First-principles data

When the monoclinic SrZn2Sn2(1 0 0) surface in #11 (4.7 Å thick film) is calculated with r2SCAN+rVV10, the calculated VBM–CBM gap is 0.0 eV.

When monoclinic Ba3Zn4Ga2 in #12 is calculated with r²SCAN (remark: doubtful: the k-mesh, or the interpolation on it, may be too coarse), the unit-cell edge length a is 12.66 Å, the lattice parameter b is 4.411 Å, the unit-cell edge length c is 9.260 Å and the β (conventional cell) is 94.06 degrees.